Compound	Symmetry	Case	Functional	Remark	Result
hexagonal Fe3 Ru1 Y2	P6₃/mmc	-	HSE06	-	density of states N(E) averaged over approximately EF ± 0.4 eV 0.502 states/eV per atom; spin polarization P close to the Fermi level -38.25 %; largest local spin magnetic moment μ_spin 2.965 Bohr magnetons
TaV2Ge2	P4/mbm	-	r2SCAN	-	crystallographic density Dx 9.613 g cm⁻³; ⟨dNN⟩ 2.533 Å; length of lattice vector a 6.711 Å; c-axis lattice parameter 3.284 Å; avg. distance from V to its 6 NNs 2.575 Å
tetragonal Ag1 Bi1 Cl6 Rb2 (100) surface	I4/m	7.3 Å film	LDA	-	E_vac − E_VBM 6.5 eV
tetragonal Al5 Ba1 Sc4	P4/mmm	-	PBEsol	-	softest optical mode frequency at q = 0 (negative if unstable) 68.59 cm-1
rhombohedral Cu3 K1 Na2 P2	R3̄m	-	HSE06	-	calculated largest eigenvalue gap in the neighborhood of the Fermi level 1.352 eV; calculated energy gap between occupied and unoccupied states 1.352 eV
perovskite YScO₃	-	Fe(Sc), 25% Fe	r2SCAN	doubtful: two programs disagree under PBEsol	net spin magnetization integrated over the cell 5 Bohr magnetons; largest local spin magnetic moment μ_spin 4.051 Bohr magnetons
tetragonal Co4 Ni1 Pt5 (110) surface	P4/mmm	7.5 Å film	HSE06	doubtful: the cells may be in different spin or electronic states, so their differences needn't come from the stated change	density of states N(E) averaged over approximately EF ± 0.2 eV 0.341 states/eV per atom; spin polarization P close to the Fermi level -32.64 %; largest local spin magnetic moment μ_spin 2.540 Bohr magnetons
tetragonal Ag1 Ca1 La1 Mg1 (110) surface	P4mm	8.0 Å film	r2SCAN+SOC	-	density of states N(E) averaged over approximately EF ± 0.2 eV 0.858 states/eV per atom
VNi	P4/mmm	-	r2SCAN	-	V/N 12 Å^3/atom
trigonal Mg1 O3 Zn2	P3̄m1	V(Zn)⁰, 24-atom cell, from the pure elements	MACE-MPA-0+D3(BJ) (machine-learned potential)	-	formation energy 4.0 eV
rhombohedral Br6 Cu2 Mo1	R3̄	-	rVV10	without LO-TO splitting	highest-frequency Γ mode without LO–TO splitting 214 cm-1
triclinic As3 Cu4 N5 P4	P1	-	PET-MAD-S 1.6 (machine-learned potential)	-	Debye temperature from elastic constants 435.4 K